Simulation summary

r2SCAN+rVV10 run on CaZnIn (space group P-62m, No. 189) finished: E_f = -0.3 eV/atom
PET-OMAD-S+D3(BJ) (machine-learned potential) run on SiBiTe3 (space group R-3) finished: E_f = -0.1 eV/atom
PBEsol run on Sc4FeTe (0 1 0) surface (space group C2/c, No. 15), d_slab = 12.1 Å finished: γ_surf = 0.8 J/m^2
HSE12s+SOC run on Sc3RhAu2 (1 0 1) surface (space group P4/mmm, No. 123), d_slab = 9.4 Å finished: work function Φ = 3.5 eV
r2SCAN run on Ca3Cu2Ga9 (space group C2/m, No. 12) finished: a-axis length = 13.19 angstrom, unit-cell parameter b = 9.538 angstrom, length of lattice vector c = 4.261 angstrom
optPBE-vdW run on Ni2InTe (space group Pbcm), neutral Te-on-In antisite, 32-atom cell finished: mean density of states in a window of roughly ±0.4 eV centred on EF = 0.569 states/eV per atom
PBEsol+DMFT run on TiNbCo4Al2 (space group P4/mmm, No. 123) finished: computed VBM–CBM gap = 0.0 eV
PBEsol run on BaAgSi (space group Immm) finished: mean density of states in a window of roughly ±0.2 eV centred on EF = 0.647 states/eV per atom
r2SCAN run on SrHg2InBi (space group C2/m, No. 12) finished: a-axis length = 12.80 angstrom, unit-cell parameter b = 5.158 angstrom, length of lattice vector c = 10.20 angstrom, theoretical density = 9.153 g/cm³, avg. NN distance rNN = 2.991 angstrom, lattice angle β of the conventional cell = 118.9 °
r2SCAN+rVV10 run on SrPd4In (space group F-43m, No. 216), copper-for-palladium substitution, 1/16 substitution finished: ΔE_sub = 0.3 eV
r2SCAN+D3(BJ) run on Hf2Ti2SSe7 (space group P3m1), neutral S-on-Se antisite (site 5 of 7), 36-atom cell finished: mean density of states in a window of roughly ±0.4 eV centred on EF = 0.187 states/eV per atom
r2SCAN+SOC run on Pt2Ag (space group P3, No. 143) finished: mean density of states in a window of roughly ±0.4 eV centred on EF = 0.764 states/eV per atom
AM05 run on Cs2ZrBr5I (space group I4mm, No. 107), potassium-for-cesium substitution, 1/8 substitution (remark: doubtful: it includes the strain energy of another functional's geometry) finished: ΔE_sub = 0.6 eV
PET-OMat-S+D3(BJ) (machine-learned potential) run on HfTiSnS6 (space group Cm, No. 8), sheet, 3-layer-thick film finished: energy of cleavage = 0.4 J/m^2
PBEsol+SOC run on CoPdNi2 (space group P4/mmm, No. 123) finished: computed VBM–CBM gap = 0.0 eV
PBEsol run on VTeSe4, sheet finished: a-axis length = 5.828 angstrom, unit-cell parameter b = 16.84 angstrom, thickness between the outermost atoms = 3.922 angstrom
r2SCAN run on Sr3TiFe2O9 (space group P-3m1, No. 164), nickel-for-iron substitution, 1/6 substitution finished: a-axis length = 5.443 angstrom, length of lattice vector c = 6.657 angstrom, average of the 6 shortest interatomic distances from the doping site = 1.974 angstrom, relative change in volume per atom = -0.687 %
HSEsol+SOC run on CaThBr6 (space group Pmma, No. 51), sheet, 1-layer-thick film (remark: doubtful: a label or description may not fit the structure that was computed) finished: computed VBM–CBM gap = 3.1 eV
LDA run on MgHgI2 (space group P63/mmc, No. 194) (remark: doubtful: it relaxed to a cell whose proportions differ from the given one's by over 8%) finished: E_f = -0.9 eV/atom
r2SCAN run on Ba5Sr4 (space group I4/mmm, No. 139), neutral barium vacancy (next to 8 Ba), 27-atom host supercell, Ba-rich regime finished: formation energy = 1.0 eV
r2SCAN run on SrB2C2 (1 0 0) surface (space group P4/mbm, No. 127), d_slab = 10.8 Å finished: VBM depth below vacuum = 4.1 eV
r2SCAN+D4+SOC run on CsIBr2 (10-10) surface (space group R-3m, No. 166), d_slab = 3.7 Å (remark: doubtful: it includes the strain energy of another functional's geometry) finished: γ_surf = 0.1 J/m^2
PET-OMat-S (machine-learned potential) run on Au4Zn (space group R-3m), (10-11) surface, 5.0 Å film finished: γ_surf = 0.7 J/m^2
r2SCAN-L run on Ta5TiFe2 (space group P-4m2, No. 115) (remark: doubtful: it includes the strain energy of another functional's geometry) finished: E_mix (ref. Ta3Fe and Ti3Fe, both Pm-3n) = -5.761 meV per atom